Simulation summary

DFT (PBEsol) predicts that L12 PdPt3 ([110]–[001] shear strain: +1.2%) (remark: doubtful) has a mean Fermi velocity of 2.795 10⁵ m/s.